Simulation summary

We ran PBEsol+DMFT on a (101)-oriented surface of tetragonal CrAl4 (I4/m) (film thickness 12.1 Å) and found that its largest screened d-shell local moment in the paramagnetic phase is 2.444 μ_B and its maximum instantaneous local moment of a d shell is 3.014 μ_B.
When tellurium replacing arsenic (Te_As) in tetragonal In2AlPAs2 (I-4m2) (x_Te = 25%) is calculated with DFT-PBEsol, the calculated widest DOS gap near the Fermi level EF is 0.311 eV and the calculated energy separation between the highest filled and lowest empty states is 0.000 eV.
We ran HISS on a (110)-oriented surface of tetragonal Y5Ru4Ni (P4/mmm) (film thickness 7.1 Å) and found that its WF is 3.75 eV.
When a neutral missing fluorine atom (v_F) in tetragonal K2AgCuF6 (I4/mmm) (calculated in a cell of 30 atoms) is calculated with DFT (LDA), the density of states within about 0.4 eV of the Fermi energy is 0.308 states/eV per atom.
We ran DFT (LDA) on a sheet of Bi2S2Se (R-3m) (2 layers) and found that its calculated minimum direct band gap is 0.556 eV.
We ran hybrid DFT (HSE06) on antimony replacing yttrium (Sb_Y) in tetragonal YNbO4 (I41/a) (substituted fraction x = 1/8) (remark: doubtful: the cell's symmetry or starting geometry may have kept it from a lower structure) and found that its average distance from the dopant site to its 8 nearest neighbors is 2.383 Å.
We ran DFT (r2SCAN) on beryllium replacing indium (Be_In) in InTe-II (substituted fraction x = 1/16) and found that its substitutional energy is 0.92 eV.
When Rh2Co5Ni (R3m) is calculated with SevenNet-0 (machine-learned potential), the B0 is 245 GPa.
We ran MS-PBEl on a (101)-oriented surface of tetragonal Ti3Sb (I4/mcm) (film thickness 9.3 Å) and found that its density of states within about 0.2 eV of the Fermi energy is 1.005 states/eV per atom.
When a neutral missing oxygen atom (v_O) (site 8 of 8) in monoclinic ordered Sr0.25Ca0.75SnO3 (Pm) (40-atom host supercell, chemical potentials taken from the elemental phases) is calculated with DFT-PBEsol, the formation energy E_f is 4.33 eV.
When Re substituting for W in Ti3WAl2 (P4/mmm) (1 in 4) is calculated with hybrid DFT (HSE06), the density of states within about 0.4 eV of the Fermi energy is 0.428 states/eV per atom.
When a neutral cadmium interstitial (Cd_i) in sodalite-type Cd4Al6O12Te (calculated in a cell of 46 atoms) is calculated with optB88-vdW, the calculated widest DOS gap near the Fermi level EF is 1.732 eV and the calculated energy separation between the highest filled and lowest empty states is 1.205 eV.
We ran DFT (r2SCAN) on a neutral missing gallium atom (v_Ga) (site 5 of 6) in orthorhombic InGa6P2As5 (Imm2) (28-atom host supercell, chemical potentials taken from the elemental phases) and found that its formation energy E_f is 4.18 eV.
We ran DFT-PBEsol on a (11-20)-oriented surface of trigonal InMnGaF6 (P312) (film thickness 10.9 Å) and found that its largest single-site spin moment (m_max) is 4.333 μ_B.
When the (11-20) surface of Y2SnC (R-3m) (3.6 Å film) is calculated with SOGGA, the WF is 2.68 eV.
When orthorhombic Mo2Pd10CuAg3 (Amm2) is calculated with EAM (force field), the B0 is 146 GPa.
When a (100)-oriented surface of orthorhombic ordered Mg0.4Cd0.4Zn0.2S (Imm2) (film thickness 8.0 Å) is calculated with DFT-PBEsol, the IP is 6.15 eV.
We ran RS-DDH on hafnium replacing tantalum (Hf_Ta) in orthorhombic Y3TaO7 (Cmcm) (substituted fraction x = 1/4) and found that its calculated energy separation between the highest filled and lowest empty states is 0.000 eV and its largest single-site spin moment (m_max) is 0.274 μ_B.
When the (001) surface of MgScPt (Pnma) (16.5 Å film) is calculated with DFT (r2SCAN), the WF is 3.37 eV.
When monoclinic MoReS4 (Pm) is calculated with r2SCAN+D3(BJ), the volume per atom is 17.9 A^3/atom.
We ran HSE12 on rhombohedral CaRuO3 (R-3c) (remark: doubtful) and found that its net spin moment is 0.40 μB per atom.
We ran GAM on a (001) film of Ir2O2F3 (about 11 Å thick (on the ordered crystal's own axes), with Cl for the outermost F) (remark: doubtful) and found that its WF is 6.29 eV.
We ran PET-MAD-S 1.6 (machine-learned potential) on monoclinic YPt2In (P21/m) and found that its lowest optical phonon frequency at Γ (imaginary shown as negative) is 53.96 1/cm.
We ran DFT (r2SCAN) on Li substituting for Ni in NiWO4 (P2/c) (1 in 4) (remark: not the ground state) and found that its unit-cell parameter a is 4.566 Å, its unit-cell parameter b is 5.649 Å, its unit cell dimension c is 4.880 Å, its average distance from the dopant site to its 6 nearest neighbors is 2.103 Å and its change in average atomic volume is -1.040 %.